[transition-state theory on r2SCAN+rVV10] SiOCH model surface of methylated a-SiO2 (2.8 Si-CH3/nm², 1.4 OH/nm²), reaction OH* + benzotriazole → C6H4N3* + H2O, supercell area 1.45 nm², p_gas = 10 Pa (remark: this method missed its lab check on sticking probabilities; one patch of a glass that a learned potential made; the slab may have a lower form): Arrhenius activation energy of the reaction from the adsorbed state (250 °C) = 1.32 eV, log10 of the prefactor of the reaction from the adsorbed state in s⁻¹ (250 °C) = 11.6, log10 of the rate constant of the reaction from the adsorbed state in s⁻¹ (250 °C) = -1.1, log10 of the reverse rate constant in s⁻¹ (250 °C) = 7.1, log10 of the reaction probability per collision (250 °C) = -10.7
[transition-state theory on optB88-vdW//r2SCAN+rVV10] amorphous Si3N4 with surface densities of 4.3 NH2 and 4.3 NH per nm², reaction N-H* + ZrCl4 → N-ZrCl3* + HCl, supercell area 1.16 nm², p_gas = 10 Pa (remark: r2SCAN+rVV10 missed its lab check on sticking probabilities; an unconfirmed saddle; its edge-sharing tetrahedra may be unusually reactive; one patch of a glass that a learned potential made; the slab has a lower form; with estimated vibrations): Arrhenius activation energy of the reaction from the adsorbed state (250 °C) = 1.05 eV, log10 of the rate constant of the reaction from the adsorbed state in s⁻¹ (250 °C) = 2.5, log10 of the reverse rate constant in s⁻¹ (250 °C) = 10.6, log10 of the reaction probability per collision (250 °C) = 0.0
[transition-state theory on rev-vdW-DF2//r2SCAN+rVV10] clean W(110), reaction HfCp(NMe2)3 → C11H22HfN3* + H* (by C-H scission; HfCp(NMe2)3 = (cyclopentadienyl)tris(dimethylamido)hafnium) at a full inhibitor layer of methanesulfonic acid (bound by MeSO3H → CH3SO3* + ½ H2; 6.1 per nm²), less one molecule per cell,, supercell area 1.48 nm², p_gas = 10 Pa (remark: not checked against measurements; a lower path may exist; the inhibitors move aside, over an unknown barrier; with estimated vibrations): Arrhenius activation energy of the reaction from the adsorbed state (250 °C) = 2.38 eV, log10 of the rate constant of the reaction from the adsorbed state in s⁻¹ (250 °C) = -14.8, log10 of the reverse rate constant in s⁻¹ (250 °C) = 9.8, log10 of the reaction probability per collision (250 °C) = -28.1
[transition-state theory on r2SCAN+rVV10] clean Ru(0001), reaction HfCl4 → HfCl3* + Cl* at a full inhibitor layer of iodoethane (bound by EtI → C2H4* + I* + ½ H2; 2.5 per nm²), supercell area 1.57 nm², p_gas = 10 Pa (remark: not checked against measurements; an unconfirmed saddle; the inhibitors move aside, over an unknown barrier; with estimated vibrations): Arrhenius activation energy of the reaction from the adsorbed state (250 °C) = 0.98 eV, log10 of the prefactor of the reaction from the adsorbed state in s⁻¹ (250 °C) = 13.1, log10 of the rate constant of the reaction from the adsorbed state in s⁻¹ (250 °C) = 3.7, log10 of the reverse rate constant in s⁻¹ (250 °C) = 2.1, log10 of the forward rate per site in s⁻¹, ignoring the reverse reaction (250 °C) = -4.8
[transition-state theory on rev-vdW-DF2//r2SCAN+rVV10] clean Cu(111), reaction CF3C2H4SH → C3H4F3S* + H* (by S-H scission), supercell area 0.88 nm², p_gas = 10 Pa (remark: this method missed its lab check on sticking probabilities): Arrhenius activation energy of the reaction from the adsorbed state (250 °C) = 0.33 eV, log10 of the rate constant of the reaction from the adsorbed state in s⁻¹ (250 °C) = 9.7, log10 of the reverse rate constant in s⁻¹ (250 °C) = 4.3, log10 of the reaction probability per collision (250 °C) = -1.5
[transition-state theory on rev-vdW-DF2//r2SCAN+rVV10] amorphous Al2O3 surface with an OH density of 7.2 nm⁻², reaction [C3H7O]* + Mo(CO)6 → [C3H7O]Mo(CO)5* + CO at a full inhibitor layer of isopropanol (bound by iPrOH + OH* → C3H7O* + H2O; 3.6 per nm²), supercell area 1.11 nm², p_gas = 10 Pa (remark: not checked against measurements; one patch of a glass that a learned potential made; the slab has a lower form; with estimated vibrations): Arrhenius activation energy of the reaction from the adsorbed state (250 °C) = 1.80 eV, log10 of the rate constant of the reaction from the adsorbed state in s⁻¹ (250 °C) = -5.0, log10 of the reverse rate constant in s⁻¹ (250 °C) = 10.7, log10 of the reaction probability per collision (250 °C) = -19.4
[transition-state theory on r2SCAN+rVV10] amorphous HfO2 with 6.7 OH per nm², reaction C3H9OSi* + H2O → C3H10OSi + OH* at a full inhibitor layer of chlorotrimethylsilane (bound by SiMe3Cl + H* → SiC3H9* + HCl; 2.5 per nm²), 1.19 nm² cell, gas at 10 Pa (remark: this method missed its lab check on layers' densities and losses; one patch of a glass that a learned potential made): Arrhenius activation energy of the reaction from the adsorbed state (250 °C) = 0.97 eV, log10 of the prefactor of the reaction from the adsorbed state in s⁻¹ (250 °C) = 12.4, log10 of the rate constant of the reaction from the adsorbed state in s⁻¹ (250 °C) = 3.0, log10 of the reverse rate constant in s⁻¹ (250 °C) = 9.5, Arrhenius activation energy of desorption of the gaseous product (250 °C) = 0.55 eV, log10 of the prefactor of desorption of the gaseous product in s⁻¹ (250 °C) = 17.2
[transition-state theory on optB88-vdW//r2SCAN+rVV10] clean Mo(110), reaction MoOF4 → MoOF3* + F* at a full inhibitor layer of (dimethylamino)trimethylsilane (bound by SiMe3(NMe2) → SiC5H14N* + ½ H2; 2.0 per nm²), supercell area 1.54 nm², p_gas = 10 Pa (remark: not checked against measurements; the inhibitors move aside, over an unknown barrier; with estimated vibrations): Arrhenius activation energy of the reaction from the adsorbed state (400 °C) = 0.13 eV, log10 of the rate constant of the reaction from the adsorbed state in s⁻¹ (400 °C) = 12.3, log10 of the reverse rate constant in s⁻¹ (400 °C) = 12.2, log10 of the forward rate per site in s⁻¹, ignoring the reverse reaction (400 °C) = 4.2